When a freestanding 1.13 nm (112) film of tetragonal NbAs (#109) (10-atomic-layer slab, asymmetric termination, ordered O adsorption on the Nb-terminated top side at a coverage of 3.2 × 10¹⁴ atoms/cm²) is calculated with r2SCAN meta-GGA (remark: not checked against measurements; magnetic here, unlike the bulk, perhaps spuriously), the adsorption energy per O atom (against ½ O2, negative if bound, without zero-point energy) is -4.27 eV. When a complex of a substitutional lanthanum impurity at the hafnium site and the oxygen vacancy in orthorhombic HfO2 (#29) (charge 0, spin 1/2, on the O site with 3 Hf at a mean 2.10 Å, about C1 symmetry, nucleus: Hf with 6 O at 2.04 to 2.20 Å, with the most spin) is calculated with PBEsol on HSE06 geometries (remark: the electron may be partly the host's own), the net spin on the atom (in its Voronoi cell) is 0.251 electrons. We ran r2SCAN+rVV10 on a surface Cu atom (bonded to 8 Cu, and to F of the adsorbate; 0.1 Å above the adsorbate-free surface's top heavy atom; one of 2 alike) beside adsorbed atomic F on pristine copper (100) substrate (coverage = 0.99/nm2) and found that its shortest bond length Cu-Cu is 2.47 Å, its longest bond length Cu-Cu is 2.67 Å and its bond length Cu-F (to the adsorbate) is 1.94 Å. We ran HSE06 hybrid DFT on a substitutional gold impurity at the gallium site in monoclinic InGaZnO4 (#10) (Ga and Zn ordered in rows, charge -1, spin 1/2, about Cs symmetry, nucleus: In with 6 O at 2.15 to 2.22 Å, 3.64 Å from the atom with the most spin, mean of 2 alike) (remark: the isotropic part lacks core polarization) and found that its isotropic ¹¹⁵In hyperfine coupling a is -4.32 MHz and its axial ¹¹⁵In hyperfine coupling b (A∥ = a + 2b) is 0.59 MHz. When a Ga atom (bonded to 4 O; 2.72 Å from the defect) at interstitial H (charge -1; as a hydroxyl; nearest metals Ga at 2.7 Å, Zn at 2.7 Å, In at 2.8 Å, In at 3.0 Å and In at 3.2 Å) in amorphous indium gallium zinc oxide with an atomic ratio of In:Ga:Zn = 10:1:1 is calculated with LAK on r2SCAN geometries (remark: such values missed their lab check; a learned potential made the glass; it may ionize in a larger cell; metals trap two of the electrons, and in HSE06 such forms are almost never as stable as charge +1; includes a lasting rearrangement of the glass), the quadrupole coupling C_Q of ⁷¹Ga is -11.9 MHz. We ran scalar-relativistic r2SCAN on the rhenium–thallium neutral-atom pair in isolation (lowest electronic state located, positive if the negative end points away from Tl) and found that its dipole moment (0.45 Å apart) is 0.39 D, its dipole moment (0.5 Å apart) is -2.09 D, its dipole moment (0.6 Å apart) is -4.95 D, its dipole moment (0.7 Å apart) is -5.35 D, its dipole moment (0.8 Å apart) is -4.69 D and its dipole moment (0.9 Å apart) is -4.76 D. We ran r2SCAN ΔSCF on r2SCAN+rVV10 geometries on a Zr atom (bonded to 4 Cl, and to N of the surface) of intact adsorbed ZrCl4 on amorphous Si3N4 with 4.3 F and 4.3 NH per nm² (coverage 0.86 per nm²) (remark: not checked against measurements; one small patch, and a learned potential made the glass; the surface is metastable, as it has a lower form; less sure for a transition metal in a compound) and found that its core-level Zr 3d5/2 binding-energy shift (relative to Zr bonded to 4 Cl in gaseous ZrCl4) is -1.91 eV, its initial-state part of the Zr 3d5/2 shift (relative to Zr bonded to 4 Cl in gaseous ZrCl4) is -0.84 eV and its final-state (screening) part of the Zr 3d5/2 shift (relative to Zr bonded to 4 Cl in gaseous ZrCl4) is -1.07 eV. When a (V_O + 2F) defect near the interface of orthorhombic Hf0.5Zr0.5O2(100) on an amorphous Al2O3 layer (d_int = 0.0 Å (in a-Al2O3, from interface #1)) is calculated with r2SCAN meta-GGA (remark: one site in one model; shallow levels aren't counted; includes a wider rearrangement of the stack), the stable charge with the Fermi level at the VBM of orthorhombic Hf0.5Zr0.5O2 is 2 e and the stable charge with the Fermi level at the CBM of orthorhombic Hf0.5Zr0.5O2 is 0.00 e. We ran r2SCAN+rVV10 on Me3SiCl on pristine IrO2(110) (coverage 0.83 per nm², reacted: split into SiC2H6Cl (on Ir and O) and CH3 (on Ir), 1 Si-C bond opened) (remark: this method missed its lab check; the thin slab distorts; other products may be lower) and found that its reactive adsorption energy from the gas (negative if exothermic) is -4.50 eV. We ran harmonic transition-state theory on r2SCAN+rVV10//rev-vdW-DF2 on the reaction Ni(tmeda)Cl2* → Ni(tmeda)Cl* + Cl* on Ni/Si-terminated NiSi(111) precovered with 2.6 N(CH3)2 per nm² (1.54 nm² cell, tmeda: tetramethylethylenediamine) (remark: the same calculation in rev-vdW-DF2 missed its lab check on clean surfaces' barriers; an adsorbed state may be short-lived; the barrier may be too high, as the path starts above the reactants' lowest state; may be too fast, as any rise to the separated fragments isn't counted; may be bound too weakly, as this method favours another spin) and found that its log10 of the forward rate constant in s⁻¹ (200 °C) is 10.0, its log10 of the forward rate constant in s⁻¹ (300 °C) is 10.5 and its log10 of the forward rate constant in s⁻¹ (400 °C) is 10.8. When an extra Ni atom in phosphosilicate glass with one P to eight Si (charge 0, mean over cells' lowest sites) is calculated with r2SCAN meta-GGA (remark: this method missed its lab check; the glass is a bond-switching model), the distance from Ni to its nearest atom is 1.84 Å. When Zr interstitial at the perfect screw (0°) dislocation in cubic Si (#227) (Burgers vector 1/2⟨110⟩, line along ⟨110⟩, core structure: glide set, reconstructed with a double period, one defect per 15.4 Å of line) is calculated with HSE06 on r2SCAN geometries (remark: the same calculation in r2SCAN missed its lab check), the binding energy to the dislocation (positive if they attract, Fermi level at mid-gap, charge 0 at the core and +1 in the bulk) is 1.62 eV, the binding energy to the dislocation (positive if they attract, charge +1) is 1.47 eV and the binding energy to the dislocation (positive if they attract, charge 0) is 1.99 eV. We ran DFT-LDA on an antiparallel bilayer of H-WTe2 on PtS2 in AbC AcA stacking (sites lettered from the bottom, anions in capitals, strained to a common lattice) (remark: not checked against measurements) and found that its valence band maximum relative to the vacuum above is -4.997 eV and its conduction band minimum relative to the vacuum above is -4.148 eV. When polar orthorhombic (Pca21) Hf0.5Zr0.5O2 with Mg on 6.25% of the cation sites and compensating vacancies on 3.12% of the O sites ((111) film at 0% biaxial strain, one quasi-random Hf15Zr15Mg2O62 cell, uniform polarization reversal through the tetragonal structure) is calculated with HSE06 on r2SCAN+rVV10 geometries (remark: not checked against measurements; the tetragonal structure is distorted), the switching barrier is 33.3 meV per formula unit. When a surface O atom (bonded to H and Ga, and to Ti of the adsorbate; accepting an H bond from O, donating an H bond to O; 0.6 Å below the adsorbate-free surface's top heavy atom) beside the adsorbed product of the step O-H* + Ti(NMe2)4 → O-Ti(NMe2)3* + HNMe2 on hydroxylated β-Ga2O3(010), with 5.8 terminal OH and 5.8 bridging OH per nm² (coverage 0.73 per nm²) is calculated with HSE06 ΔSCF on r2SCAN+rVV10 geometries (remark: its lab check passed, but had no case like this; the product may have lower forms), the core-level O 1s binding energy (from the vacuum level of the adsorbate-free surface, calibrated to one measured line) is 536.42 eV and the core-level O 1s binding-energy shift (relative to the substrate's own line) is 0.66 eV. We ran r2SCAN meta-GGA on cubic Pt (#225) (under (110)[1-10] shear, all other stress components relaxed) (remark: a lower, probably false magnetic state was set aside) and found that its volume change (at 1.4% shear strain) is 0.0 % and its volume change (at 3.5% shear strain) is 0.0 %. When CH2CH2OH on MeCp-covered Ru(0001) (MeCp coverage 1.9 nm⁻²) (periodic surface cell of 1.59 square nanometres) is calculated with rev-vdW-DF2, the shortest bond from adsorbate C to surface Ru is 2.16 Å, the shortest bond from adsorbate O to surface Ru is 2.25 Å, the longest C-H bond length within the adsorbate is 1.11 Å, the C-C bond length within the adsorbate is 1.51 Å, the C-O bond length within the adsorbate is 1.47 Å and the O-H bond length within the adsorbate is 0.99 Å. We ran RPBE//rev-vdW-DF2 on the MoOCl4 adsorbate on a tetragonal MoSi2(112) slab with Si termination and a pre-existing I adlayer of 5.6 atoms nm⁻² (periodic surface cell of 1.24 square nanometres) (remark: the search may have missed a lower arrangement of the layer; a rough estimate, and no saddle; the path's top lies elsewhere) and found that its energy to press the molecule through the layer, relative to the gas is 3.14 eV. When a freestanding 0.79 nm (0001) film of hexagonal Co (#194) (thickness: 4 atomic layers, adsorbate: Cl (ordered, top side only), coverage: 9.6 atoms/nm²) is calculated with r2SCAN on rescaled PBEsol geometries (remark: a lower magnetic state may have been missed), the largest atomic magnetic moment is 1.89 μB, the lowest atomic magnetic moment (negative if opposed to the largest) is 0.05 μB and the net sum of the atomic magnetic moments (per 9-atom cell) is 14.88 μB. We ran r2SCAN on HSE06 geometries on P on Si's site next to a vacancy of C in 3C-SiC (F-43m) (3C polytype, charge +2, spin 1/2, about C3v symmetry, nucleus: C with 1 P at 1.82 Å and 3 Si at 1.91 Å, 1.82 Å from the atom with the most spin, mean of 3 alike) and found that its net spin on the atom (in its Voronoi cell) is 0.050 electrons. We ran HSE06 hybrid DFT on interstitial hydrogen near the interface of a HfO2 layer on Ga-terminated GaAs(001) (2.5 Å into the GaAs from interface 2, the lower cation-terminated (001) face of GaAs against HfO2, bonded to 1 As at charge +1, bonded to 1 Ga at charge -1) (remark: one site in one model; a metastable level; its depth differs with its charge; this method missed its lab check; includes rebonding) and found that its vertical level above valence band of GaAs (charge 0 to -1) is 1.78 eV, its relaxation energy after the vertical transition (charge 0 to -1) is 1.08 eV and its mass-weighted displacement ΔQ between the charge states (0/-1) is 10.1 amu^½ Å. When polar orthorhombic (Pca21) ZrO2 with Y on 6.25% of the cation sites and Mo on 3.12% of the cation sites (no applied stress, one quasirandom Zr29Y2MoO64 supercell, lowest-energy route found for polarity inversion of 32 f.u., path unconstrained) is calculated with DFT (PBEsol) (remark: not checked against measurements), the switching barrier is 21.6 meV per formula unit. We ran PBEsol on HSE06 geometries on Be on C's site next to Ge on C's site in C (Fd-3m) (charge -1, spin 1/2, about C3v symmetry, nucleus: C with 3 C at 1.51 to 1.52 Å and 1 Ge at 1.80 Å, 1.8 Å from the atom with the most spin, mean of 3 alike) and found that its isotropic ¹³C hyperfine coupling a is 9.66 MHz, its axial ¹³C hyperfine coupling b (A∥ = a + 2b) is 2.92 MHz and its net spin on the atom (in its Voronoi cell) is 0.025 electrons. When a substitutional iridium impurity at the titanium site in tetragonal perovskite BaTiO3 is calculated with DD-RSH-CAM (remark: the perfect host is probably unstable at 0 K), the distance from the Ir atom to its nearest neighbour, O (charge +3) is 1.84 Å, the displacement of the Ir atom from the lattice site (charge +3) is 0.22 Å, the distance from the Ir atom to its nearest neighbour, O (charge +2) is 1.85 Å, the displacement of the Ir atom from the lattice site (charge +2) is 0.17 Å, the distance from the Ir atom to its nearest neighbour, O (charge +1) is 1.87 Å and the displacement of the Ir atom from the lattice site (charge +1) is 0.16 Å.